Task: estimate the HSE06 on r2SCAN geometries result for an O atom (bonded to 2 In, 1 Ga and 1 Zn; 3.00 Å from the defect) at an O vacancy holding two H (charge +2; as one H on metal and a hydroxyl; the missing O was bonded to 3 In and 1 Ga; nearest metals Ga at 1.7 Å, In at 2.3 Å, In at 2.6 Å, In at 2.9 Å and In at 3.3 Å) in amorphous 3:1:1 indium-gallium-zinc oxide (remark: such values missed their lab check; a learned potential made the glass).
Answer: C_Q (e²qQ/h) of ¹⁷O -1.55 MHz

Q: What does HSE06 on r2SCAN geometries give for an O atom (bonded to 2 Ga and 1 Zn; 3.10 Å from the defect) at interstitial H (charge -1; as H on metal; nearest metals In at 1.7 Å, Zn at 3.0 Å, Ga at 3.2 Å, Zn at 3.4 Å and Zn at 3.5 Å) in melt-quenched amorphous InGaZnO4 (quench rate 270 K/ps) (remark: such values missed their lab check; a learned potential made the glass; usually not the lowest form at this charge)?
A: The C_Q (e²qQ/h) of ¹⁷O is 5.65 MHz.

Task: estimate the LAK on r2SCAN geometries result for an O atom (bonded to 2 In and 1 Ga; 2.54 Å from the defect) at interstitial H (charge -1; as H on metal; nearest metals Ga at 1.7 Å, In at 1.9 Å, In at 3.0 Å, Ga at 3.0 Å and In at 3.2 Å) in amorphous 2:1:2 indium-gallium-zinc oxide (remark: such values missed their lab check; a learned potential made the glass; usually not the lowest form at this charge).
Answer: C_Q (e²qQ/h) of ¹⁷O 3.41 MHz

Q: What does HSE06 on r2SCAN geometries give for an O atom (bonded to 1 In and 3 Zn; 2.88 Å from the defect) at an O vacancy holding two H (charge 0; as two H on metals; the missing O was bonded to 1 In and 3 Zn; nearest metals Zn at 2.0 Å, Zn at 2.1 Å, In at 2.4 Å, Zn at 2.6 Å and Zn at 2.6 Å) in amorphous indium-zinc oxide (1:5 In:Zn) (remark: such values missed their lab check; a learned potential made the glass)?
A: The C_Q (e²qQ/h) of ¹⁷O is -3.61 MHz.

Q: What does HSE06 on r2SCAN geometries give for an O atom (bonded to 3 Ga; 2.58 Å from the defect) at an O vacancy holding two H (charge 0; as two H on metals; the missing O was bonded to 3 Ga; nearest metals Ga at 1.6 Å, Ga at 1.8 Å, Ga at 2.7 Å, Ga at 2.8 Å and Ga at 3.4 Å) in amorphous Ga2O3 (remark: such values missed their lab check; a learned potential made the glass)?
A: The C_Q (e²qQ/h) of ¹⁷O is 6.86 MHz.

Task: estimate the LAK on r2SCAN geometries result for an O atom (bonded to 2 Ga and 1 Zn; 3.52 Å from the defect) at an O vacancy (charge 0; the missing O was bonded to 2 Ga and 1 Zn; nearest metals Ga at 1.4 Å, Zn at 1.8 Å, Ga at 2.1 Å, Ga at 3.3 Å and Zn at 3.3 Å) in amorphous gallium-zinc oxide (1:1 Ga:Zn) (remark: such values missed their lab check; a learned potential made the glass).
Answer: C_Q (e²qQ/h) of ¹⁷O 4.67 MHz

Task: estimate the r2SCAN with semicore states result for an O atom (bonded to 1 In, 1 Ga and 2 Zn at 1.84 to 2.48 Å) in amorphous 3:1:2 indium-gallium-zinc oxide (defect-free, quenched sample 4) (remark: such values missed their lab check; a learned potential made the glass).
Answer: C_Q (e²qQ/h) of ¹⁷O 4.20 MHz

Q: What does r2SCAN give for an O atom (bonded to 1 In and 2 Ga; 2.70 Å from the defect) at an O vacancy holding one H (charge -1; as H on metal; the missing O was bonded to 3 Ga; nearest metals Ga at 1.9 Å, Ga at 2.0 Å, Ga at 2.6 Å, Ga at 3.2 Å and Ga at 3.4 Å) in amorphous indium-gallium oxide (1:5 In:Ga) (remark: such values missed their lab check; a learned potential made the glass; metals trap two of the electrons, and in HSE06 such forms are almost never as stable as charge +1)?
A: The C_Q (e²qQ/h) of ¹⁷O is 4.93 MHz and the quadrupolar asymmetry is 0.63.

Q: What does r2SCAN give for an O atom (bonded to 2 In and 2 Ga; 3.96 Å from the defect) at an O vacancy (charge 0; the missing O was bonded to 3 In and 1 Ga; nearest metals Ga at 1.4 Å, In at 1.8 Å, In at 2.3 Å, In at 2.9 Å and Ga at 3.7 Å) in amorphous In-Ga-Zn oxide (In:Ga:Zn = 3:2:1) (remark: such values missed their lab check; a learned potential made the glass; the structure isn't a minimum in HSE06)?
A: The C_Q (e²qQ/h) of ¹⁷O is 2.99 MHz and the quadrupolar asymmetry is 0.65.

Q: What does LAK on r2SCAN geometries give for an O atom (bonded to 4 In; to 3 In without the defect; 2.83 Å from the defect) at an O vacancy holding one H (charge -1; as H on metal; the missing O was bonded to 3 In; nearest metals In at 2.1 Å, In at 2.4 Å, In at 2.5 Å, In at 3.2 Å and In at 3.6 Å) in amorphous In2O3 (remark: such values missed their lab check; a learned potential made the glass; it may ionize in a larger cell; metals trap two of the electrons, and in HSE06 such forms are almost never as stable as charge +1; includes a lasting rearrangement of the glass)?
A: The C_Q (e²qQ/h) of ¹⁷O is 3.18 MHz.

Q: What does HSE06 on r2SCAN geometries give for an O atom (bonded to 1 In, 1 Ga and 2 Zn at 1.84 to 2.38 Å) in amorphous 2:1:1 indium-gallium-zinc oxide (defect-free, quenched sample 4) (remark: such values missed their lab check; a learned potential made the glass)?
A: The C_Q (e²qQ/h) of ¹⁷O is 2.29 MHz.

Q: What does r2SCAN give for an O atom (bonded to 2 In and 1 Ga; to 3 In and 1 Ga without the defect; 3.43 Å from the defect) at interstitial H (charge -1; as H on metal; nearest metals In at 1.8 Å, In at 2.0 Å, Ga at 2.4 Å, In at 2.9 Å and In at 3.5 Å) in amorphous In-Ga oxide (In:Ga = 3:1) (remark: such values missed their lab check; a learned potential made the glass; usually not the lowest form at this charge; includes a lasting rearrangement of the glass)?
A: The C_Q (e²qQ/h) of ¹⁷O is 3.66 MHz and the quadrupolar asymmetry is 0.38.

Q: What does LAK on r2SCAN geometries give for an O atom (bonded to 1 Ga and 2 Zn; 3.08 Å from the defect) at an O vacancy holding one H (charge +1; as H on metal; the missing O was bonded to 4 Zn; nearest metals Zn at 1.8 Å, Zn at 2.0 Å, Zn at 2.5 Å, Zn at 3.0 Å and Ga at 3.0 Å) in amorphous gallium-zinc oxide (1:2 Ga:Zn) (remark: such values missed their lab check; a learned potential made the glass)?
A: The C_Q (e²qQ/h) of ¹⁷O is 4.66 MHz.

Q: What does LAK on r2SCAN geometries give for an O atom (bonded to 2 In and 1 Zn; 3.74 Å from the defect) at interstitial H (charge +1; as a hydroxyl; nearest metals Ga at 2.5 Å, Zn at 2.6 Å, In at 2.8 Å, In at 2.8 Å and In at 3.0 Å) in amorphous 2:2:1 indium-gallium-zinc oxide (remark: such values missed their lab check; a learned potential made the glass)?
A: The C_Q (e²qQ/h) of ¹⁷O is 5.34 MHz.

Q: What does LAK on r2SCAN geometries give for an O atom (bonded to 3 In and 1 Ga; 3.51 Å from the defect) at interstitial H (charge +1; as a hydroxyl; nearest metals Ga at 2.5 Å, Ga at 2.6 Å, In at 2.7 Å, In at 2.8 Å and In at 2.9 Å) in amorphous indium-gallium oxide (2:1 In:Ga) (remark: such values missed their lab check; a learned potential made the glass)?
A: The C_Q (e²qQ/h) of ¹⁷O is -3.12 MHz.

Q: What does HSE06 on r2SCAN geometries give for an O atom (bonded to 1 In and 3 Zn; 3.41 Å from the defect) at an O vacancy (charge 0; the missing O was bonded to 2 In, 1 Ga and 1 Zn; nearest metals Zn at 1.8 Å, In at 1.8 Å, Ga at 2.3 Å, In at 2.6 Å and Zn at 3.3 Å) in amorphous 1:3:6 indium-gallium-zinc oxide (remark: such values missed their lab check; a learned potential made the glass; it may ionize in a larger cell)?
A: The C_Q (e²qQ/h) of ¹⁷O is -2.51 MHz.